Simulation summary

| compound | space group | case | experimental value | functional | remark | result |
|---|---|---|---|---|---|---|
| LuPb₂AsO₆ | #123 | at 5 GPa | - | r2SCAN meta-GGA | - | lattice constant a 4.113 Å; lattice constant c 7.736 Å; density 9.646 g/cm³; mean distance to the nearest neighbour 2.096 Å; shortest distance from O to its first shell of neighbours 1.698 Å; longest distance from O to its first shell of neighbours 2.057 Å |
| Ge₅Si₃ | #156 | -2.4% [112̄0] uniaxial strain | - | GFN1-xTB (tight binding) | - | volume 23.1 Å³ per atom |
| CSi₃ | #156 | +0.5% equibiaxial strain in (0001) | - | r2SCAN meta-GGA | - | lattice constant a 3.432 Å; lattice constant c 11.66 Å; density 2.687 g/cm³; mean distance to the nearest neighbour 2.027 Å; shortest distance from Si to its first shell of neighbours 1.905 Å; longest distance from Si to its first shell of neighbours 2.348 Å |
| Pb2ZrTiO6 | Imm2 | - | - | B3LYP | - | calculated band gap 4.14 eV |
| Ni3Nb2O8 | C2/c | - | - | PBE+U | - | magnetic moment 0.00 μB per atom |
| Zn₂SeTe | #160 | - | - | AM05 | without LO-TO splitting | highest zone-center phonon 210 cm⁻¹ |
| spinel MgIn₂Se₄ | - | - | - | PBE+D3(BJ) | without LO-TO splitting | highest zone-center phonon 265 cm⁻¹ |
| Hg₂STe | #186 | - | - | DFT (PBEsol) | - | volume 30.0 Å³ per atom |
| CdCu₃SnSiO₈ | #160 | -3% equibiaxial strain in (0001) | - | DFT (PBEsol) | - | lattice constant a 5.599 Å; lattice constant c 16.95 Å; density 6.256 g/cm³; mean distance to the nearest neighbour 1.851 Å; shortest distance from Cu to its first shell of neighbours 1.923 Å; longest distance from Cu to its first shell of neighbours 2.316 Å |
| PbGe2Se3 | P-3m1 | +1.6% biaxial strain in the (0001) plane | - | r2SCAN meta-GGA | - | calculated band gap 0.15 eV |
| MnAs | #194 | - | a = 3.724, c = 5.706 Å (α, NiAs type), density = 6.18 g/cm³ | DFT (PBEsol) | - | lattice constant a 3.582 Å; lattice constant c 5.363 Å; density 7.237 g/cm³; mean distance to the nearest neighbour 2.465 Å |
| CaSnF2I2 | - | sheet | - | r2SCAN meta-GGA | - | calculated smallest direct gap 2.897 eV |
| TiWRu2 | P4/mmm | - | - | PET-MAD-S 1.6 (machine-learned potential) | - | elastic constant C44 92.74 GPa; Poisson's ratio (Hill average) 0.314; longitudinal speed of sound in a polycrystal 5.217 km/s; transverse speed of sound in a polycrystal 2.719 km/s; elastic Debye temperature 370.5 K |
| ZrNbCN | #99 | +1.5% equibiaxial strain in (001) | - | PET-OMAD-S (machine-learned potential) | - | volume 11.8 Å³ per atom |
| LiBaP | #189 | - | - | DFT (PBE) | - | electron effective mass 0.38 electron masses |
| SnGeSi2O8 | Cmm2 | -3% biaxial strain in the (001) plane | - | GW (G₀W₀@PBE) | - | calculated smallest direct gap 5.237 eV |
| ScCu₂AlO₄ | #164 | - | - | MACE-MPA-0 (machine-learned potential) | - | elastic constant C44 25.59 GPa; Poisson's ratio (Hill average) 0.337; longitudinal speed of sound in a polycrystal 6.587 km/s; transverse speed of sound in a polycrystal 3.263 km/s; elastic Debye temperature 479.6 K |
| ScSbGe2Te2 | P4mm | - | - | DFT (PBE) | - | density of states within about 0.2 eV of the Fermi level 0.549 states/eV per atom |
| Nb2WCrN4 | Amm2 | - | - | LAK | doubtful: it includes the strain energy of another functional's geometry | energy relative to the Fmm2 order -13.85 meV/atom |
| Ga₂TeSe | - | freestanding sheet, uniaxial Δa/a0 = +2%, with a the shortest lattice vector | - | PET-OMat-S (machine-learned potential) | without LO-TO splitting | highest zone-center phonon 274 cm⁻¹ |
| Na₂KAlF₆ | #225 | - | - | DFT (PBEsol) | - | formation energy -2.97 eV per atom |
| NaLaAu₄O₈ | #82 | - | - | MACE-MPA-0+D3(BJ) (machine-learned potential) | - | volume 13.7 Å³ per atom |
| AlCu | #123 | -2% equibiaxial strain in (110) | unstrained AlCu (body-centered orthorhombic): density = 5.13 g/cm³ | DFT (PBE) | - | lattice constant a 2.849 Å; lattice constant c 3.222 Å; density 5.750 g/cm³; mean distance to the nearest neighbour 2.555 Å; shortest distance from Cu to its first shell of neighbours 2.555 Å; longest distance from Cu to its first shell of neighbours 2.849 Å |
| β-TaNO | #14 | - | - | r2SCAN meta-GGA | - | formation energy -2.20 eV per atom |